Computed values

A H–vacancy defect pair (H$_\text{i}$–V$_\text{P}$) in indium phosphide (charge 0, atom: P with 4 In at 2.57 to 2.60 Å, 4.0 Å from the defect) was studied in r2SCAN ΔSCF (remark: such values missed their lab check, which had only other elements; one k-point can split like atoms by about 0.3 eV), where its ΔBE(P 2p) vs. defect-free bulk equals 0.12 eV, its initial-state term of ΔE$_{B}$(P 2p) (defective minus perfect crystal) equals 0.18 eV and its core-hole screening component of the phosphorus 2p XPS chemical shift vs. the defect-free crystal equals -0.06 eV. P on Ge's site next to interstitial H in diamond-cubic Ge (Fd-3m) (at the measured lattice, charge 0, atom: P with 3 Ge at 2.38 Å, part of the defect) was studied in HSE06 ΔSCF on r2SCAN geometries (remark: such values missed their lab check, which had only other elements; one k-point can split like atoms by about 0.3 eV), where its P 2p BE shift referenced to the phosphorus-on-germanium defect with charge +1 equals -1.04 eV. Within HSE06 ΔSCF on r2SCAN geometries, a N–P defect pair (N$_\text{i}$–P$_\text{N}$) in gallium nitride (charge -1, atom: P with 1 N at 1.69 Å and 3 Ga at 2.14 to 2.40 Å, part of the defect) (remark: such values missed their lab check, which had only other elements) is found to have a P 2p BE shift referenced to the phosphorus-on-gallium defect with charge +2 of -6.76 eV. A P–N defect pair (P$_\text{C}$–N$_\text{C}$) in 4H-silicon carbide (4H polytype, charge 0, on the C site with 4 Si at 1.89 Å and the C site with 4 Si at 1.88 to 1.90 Å, atom: P with 4 Si at 2.15 to 2.29 Å, part of the defect) was studied in HSE06 ΔSCF on r2SCAN geometries (remark: such values missed their lab check, which had only other elements), where its P 2p BE shift referenced to the phosphorus-on-silicon defect with charge +1 equals -3.80 eV.